Computed values

With ωB97M-V//ωB97X-D3(BJ), we obtain for the gas-phase dissociative ionization e⁻ + MgCpH → MgCp + H⁺ + 2 e⁻ (remark: not checked against measurements) a minimum energy thermochemically required for the reaction at 0 K of 16.60 eV.